DFT results

When the aqueous oxidation of the Si-Ge bond of SiH2(OH)-GeH3 (a cluster model of SiGe) by HO2⁻ (3 further explicit waters, etchant at 1 mol/L, multistep oxidation) is calculated with DLPNO-CCSD(T)/CBS//B3LYP-D4 plus ωB97M-V/SMD solvation (remark: this method missed its lab check; ωB97M-V's barriers for Ge and SiGe are far above those from measured etch rates), the Gibbs energy barrier at 25 °C (largest rise from the reactants or any minimum reached first) is 38.6 kJ/mol and the log10 of the Eyring rate per bond in s⁻¹ (25 °C, 1 mol/L of etchant) is 6.0.

When OH⁻ attack on Si(SiH3)F2-H (a cluster representing silicon) with Si–H cleavage in water (1 M etchant, 3 more waters treated explicitly, associative channel) is calculated with ωB97M-V/SMD//B3LYP-D4 (remark: this method missed its lab check), the Gibbs energy barrier at 25 °C (largest rise from the reactants or any minimum reached first) is 77.8 kJ/mol and the log10 of the Eyring rate per bond in s⁻¹ (25 °C, 1 mol/L of etchant) is -0.8.

When the aqueous cleavage of the Zr-O bond of Zr(OH)3-OSi(OH)3 (a cluster model of a silicate of Zr) by acid hydrolysis with H3O⁺ (3 additional explicit water molecules, 1 M etchant, hydrolysis) is calculated with LC-ωPBE-D3(BJ)/SMD//B3LYP-D4 (remark: this method missed its lab check; the metal has fewer neighbors than in many solids, so may react far more easily than its film; the metal may hold too few waters; ωB97M-V's barriers on metals are below measured ones; forms with a further bridge, which can be much lower, were left out), the Gibbs energy barrier at 25 °C (largest rise from the reactants or any minimum reached first) is 59.8 kJ/mol and the log10 of the Eyring rate per bond in s⁻¹ (25 °C, 1 mol/L of etchant) is 2.3.

We ran LC-ωPBE-D3(BJ)/SMD//B3LYP-D4 on the breaking of the Si-N bond by OH⁻(aq) in SiN_x modeled as the cluster Si(NHSiH3)3-NH2 (1 M etchant, 3 more waters treated explicitly, associative channel) (remark: this method missed its lab check; ωB97M-V's Si-N barriers are far below those from measured etch rates) and found that its Gibbs energy barrier at 25 °C (largest rise from the reactants or any minimum reached first) is 60.0 kJ/mol and its log10 of the Eyring rate per bond in s⁻¹ (25 °C, 1 mol/L of etchant) is 2.3.

When aqueous Si-Sn oxidation by CH3CO3H (SiGeSn cluster model: SiH2(OH)-SnH3) (stepwise oxidative pathway, 1 M etchant, 3 added explicit waters) is calculated with r2SCAN-D4/SMD//B3LYP-D4 (remark: this method missed its lab check), the Gibbs energy barrier at 25 °C (largest rise from the reactants or any minimum reached first) is 48.6 kJ/mol and the log10 of the Eyring rate per bond in s⁻¹ (25 °C, 1 mol/L of etchant) is 4.3.

When the aqueous cleavage of the Si-C bond of Si(OH)3-C≡CH (a cluster model of a low-k film, as made or after a plasma) by F⁻ (1 M etchant, 3 more waters treated explicitly, associative channel) is calculated with r2SCAN-D4/SMD//B3LYP-D4 (remark: this method missed its lab check; B3LYP-D4 and ωB97M-V disagree, so the saddle may be misplaced), the Gibbs energy barrier at 25 °C (largest rise from the reactants or any minimum reached first) is 47.1 kJ/mol and the log10 of the Eyring rate per bond in s⁻¹ (25 °C, 1 mol/L of etchant) is 4.5.

When the aqueous cleavage of the Si-H bond of Si(GeH3)2(OH)-H (a cluster model of SiGe) by HF (3 further explicit waters, etchant at 1 mol/L, associative path) is calculated with ωB97M-V/C-PCM//B3LYP-D4 (remark: this method missed its lab check), the Gibbs energy barrier at 25 °C (largest rise from the reactants or any minimum reached first) is 74.6 kJ/mol and the log10 of the Eyring rate per bond in s⁻¹ (25 °C, 1 mol/L of etchant) is -0.3.

When the splitting of the silicon–oxygen bond in Si(OH)3-OH by an F⁻ ion in water (1 M etchant, 3 more waters treated explicitly, associative channel) is calculated with LC-ωPBE-D3(BJ)/SMD//B3LYP-D4 (remark: this method missed its lab check), the Gibbs energy barrier at 25 °C (largest rise from the reactants or any minimum reached first) is 82.8 kJ/mol and the log10 of the Eyring rate per bond in s⁻¹ (25 °C, 1 mol/L of etchant) is -1.7.

We ran r2SCAN-D4/SMD//B3LYP-D4 on Si-O hydrolysis of Si(OH)3-OSn(OH)3 (Sn silicate cluster) aided by H3PO4(aq) (1 M etchant, 3 more waters treated explicitly, associative channel) (remark: this method missed its lab check; the metal has fewer neighbors than in many solids, so may react far more easily than its film; the metal may hold too few waters; forms with a further bridge, which can be much lower, were left out) and found that its Gibbs energy barrier at 25 °C (largest rise from the reactants or any minimum reached first) is 65.2 kJ/mol and its log10 of the Eyring rate per bond in s⁻¹ (25 °C, 1 mol/L of etchant) is 1.4.

When the aqueous cleavage of the Si-N bond of Si(OH)3-N(SiH3)2 (a cluster model of silicon nitride) by NH2OH (by its O) (3 further explicit waters, etchant at 1 mol/L, associative path) is calculated with LC-ωPBE-D3(BJ)/SMD//B3LYP-D4 (remark: this method missed its lab check; ωB97M-V's Si-N barriers are far below those from measured etch rates), the Gibbs energy barrier at 25 °C (largest rise from the reactants or any minimum reached first) is 79.5 kJ/mol and the log10 of the Eyring rate per bond in s⁻¹ (25 °C, 1 mol/L of etchant) is -1.1.

We ran ωB97M-V/C-PCM//B3LYP-D4 on aqueous-phase Si–Br cleavage through H3PO4 attack on a Si(SiH3)3–Br cluster representing silicon after halogen etching (1 M etchant, 3 more waters treated explicitly, associative channel) (remark: this method missed its lab check; rough, as its top isn't a saddle) and found that its Gibbs energy barrier at 25 °C (largest rise from the reactants or any minimum reached first) is 32.2 kJ/mol and its log10 of the Eyring rate per bond in s⁻¹ (25 °C, 1 mol/L of etchant) is 7.1.

We ran PBE0-D3(BJ)/SMD//B3LYP-D4 on the wet-etch step in which aqueous OH⁻ breaks the Si-O bond of Si(OH)2-O in a Si(OH)2O(SiH2O)2 ring model of strained SiO2 (with 3 extra explicit water molecules and 1 M etchant, via an associative route other than the lowest route identified) (remark: this method missed its lab check) and found that its Gibbs energy barrier at 25 °C (largest rise from the reactants or any minimum reached first) is 71.4 kJ/mol.

When Ga silicate Ga-O scission by HF2⁻ (Ga(OH)2(H2O)-OSi(OH)3 cluster, aqueous phase) (microsolvated by 3 extra waters, 1 mol/L etchant, metal binds the entering ligand first) is calculated with PBE0-D3(BJ)/SMD//B3LYP-D4 (remark: this method missed its lab check; the metal has fewer neighbors than in many solids, so may react far more easily than its film; the metal may hold too few waters; ωB97M-V's barriers on metals are below measured ones; forms with a further bridge, which can be much lower, were left out), the Gibbs energy barrier at 25 °C (largest rise from the reactants or any minimum reached first) is 37.0 kJ/mol and the log10 of the Eyring rate per bond in s⁻¹ (25 °C, 1 mol/L of etchant) is 6.3.

We ran ωB97M-V/SMD//B3LYP-D4 on Sc-O bond breaking by HF(aq) in Sc2O3 modeled as a Sc(OH)2(H2O)-OSc(OH)2(H2O) cluster (alternative path (not the lowest found) with the incoming ligand adding to the metal first, 3 extra explicit waters, 1 M etchant) (remark: this method missed its lab check; the metal has fewer neighbors than in many solids, so may react far more easily than its film; the metal may hold too few waters; ωB97M-V's barriers on metals are below measured ones; forms with a further bridge, which can be much lower, were left out) and found that its Gibbs energy barrier at 25 °C (largest rise from the reactants or any minimum reached first) is 55.1 kJ/mol.

When the aqueous oxidation of the Si-C bond of Si(OH)3-CH2SiH3 (a cluster model of SiC or SiCO) by HO2⁻ (stepwise oxidative pathway, 1 M etchant, 3 added explicit waters) is calculated with PBE0-D3(BJ)/SMD//B3LYP-D4 (remark: this method missed its lab check), the Gibbs energy barrier at 25 °C (largest rise from the reactants or any minimum reached first) is 114.5 kJ/mol and the log10 of the Eyring rate per bond in s⁻¹ (25 °C, 1 mol/L of etchant) is -7.3.

When Ga-As bond breaking by H2SO4(aq) in GaAs modeled as a Ga(OH)2(H2O)-AsH2 cluster (pathway with the new ligand coordinating to the metal first, 3 additional explicit waters, preformed etchant complex at 1 mol/L) is calculated with PBE0-D3(BJ)/SMD//B3LYP-D4 (remark: this method missed its lab check; the metal has fewer neighbors than in many solids, so may react far more easily than its film; the metal may hold too few waters; ωB97M-V's barriers on metals are below measured ones), the Gibbs energy barrier at 25 °C (largest rise from the reactants or any minimum reached first, even off the path) is 65.4 kJ/mol and the log10 of the Eyring rate per bond in s⁻¹ (25 °C, 1 mol/L of preassociated etchant) is 1.3.

When the breaking of the Si-N bond by HF2⁻(aq) in SiN_x modeled as the cluster Si(OH)3-NHSiF3 (1 M etchant, 3 more waters treated explicitly, associative channel) is calculated with ωB97M-V/C-PCM//B3LYP-D4 (remark: this method missed its lab check; a lower path may exist; ωB97M-V's Si-N barriers are far below those from measured etch rates), the Gibbs energy barrier at 25 °C (largest rise from the reactants or any minimum reached first) is 76.8 kJ/mol and the log10 of the Eyring rate per bond in s⁻¹ (25 °C, 1 mol/L of etchant) is -0.7.

When the aqueous cleavage of the Si-N bond of Si(NH2)2F-NH2 (a cluster model of silicon nitride) by HF2⁻ (3 further explicit waters, etchant at 1 mol/L, associative path) is calculated with r2SCAN-D4/SMD//B3LYP-D4 (remark: this method missed its lab check; ωB97M-V's Si-N barriers are far below those from measured etch rates), the Gibbs energy barrier at 25 °C (largest rise from the reactants or any minimum reached first) is 31.2 kJ/mol and the log10 of the Eyring rate per bond in s⁻¹ (25 °C, 1 mol/L of etchant) is 7.3.

When the aqueous cleavage of the Si-N bond of Si(NH2)3-NH2 (a cluster model of silicon nitride) by NH2OH (by its O) (3 further explicit waters, etchant at 1 mol/L, an alternative to the lowest path found, associative path) is calculated with r2SCAN-D4/SMD//B3LYP-D4 (remark: this method missed its lab check; ωB97M-V's Si-N barriers are far below those from measured etch rates), the Gibbs energy barrier at 25 °C (largest rise from the reactants or any minimum reached first) is 54.9 kJ/mol.

When the aqueous cleavage of the Si-O bond of SiF3-OSi(CH3)3 (a cluster model of a silylated oxide or low-k film) by HF with H3O⁺ (1 M pre-complexed etchant, +3 explicit H2O, associative route) is calculated with r2SCAN-D4/SMD//B3LYP-D4 (remark: this method missed its lab check), the Gibbs energy barrier at 25 °C (largest rise from the reactants or any minimum reached first) is 54.4 kJ/mol and the log10 of the Eyring rate per bond in s⁻¹ (25 °C, 1 mol/L of preassociated etchant) is 3.3.

We ran r2SCAN-D4/SMD//B3LYP-D4 on Si-Si bond cleavage in Si(SiH3)2(OH)-SiH3 (a cluster model of silicon) by HF in aqueous solution (with 4 extra explicit water molecules and 1 M etchant, via an associative route other than the lowest route identified) (remark: this method missed its lab check) and found that its Gibbs energy barrier at 25 °C (largest rise from the reactants or any minimum reached first) is 90.9 kJ/mol.

When Si–O bond cleavage in SiF3-OB(OH)2 (a borosilicate glass cluster model) by OH⁻ in aqueous solution (1 M etchant, 3 more waters treated explicitly, associative channel) is calculated with LC-ωPBE-D3(BJ)/SMD//B3LYP-D4 (remark: this method missed its lab check), the Gibbs energy barrier at 25 °C (largest rise from the reactants or any minimum reached first) is 57.0 kJ/mol and the log10 of the Eyring rate per bond in s⁻¹ (25 °C, 1 mol/L of etchant) is 2.8.

When the aqueous cleavage of the Si-N bond of Si(NHSiH3)3-NH2 (a cluster model of silicon nitride) by HO2⁻ (keeping its O-O bond) (1 M etchant, 3 more waters treated explicitly, associative channel) is calculated with ωB97M-V/C-PCM//B3LYP-D4 (remark: this method missed its lab check; ωB97M-V's Si-N barriers are far below those from measured etch rates), the Gibbs energy barrier at 25 °C (largest rise from the reactants or any minimum reached first) is 57.1 kJ/mol and the log10 of the Eyring rate per bond in s⁻¹ (25 °C, 1 mol/L of etchant) is 2.8.

We ran ωB97M-V/SMD//B3LYP-D4 on F⁻ attack on Si(OH)3-CH2SiH3 (a cluster representing SiC or SiCO) with Si–C cleavage in water (1 M etchant, 6 more waters treated explicitly, associative channel) (remark: this method missed its lab check) and found that its Gibbs energy barrier at 25 °C (largest rise from the reactants or any minimum reached first) is 132.1 kJ/mol, its log10 of the Eyring rate per bond in s⁻¹ (25 °C, 1 mol/L of etchant) is -10.4 and its log10 of the second-order Eyring rate constant per bond in L mol⁻¹ s⁻¹ (25 °C, dilute limit) is -9.9.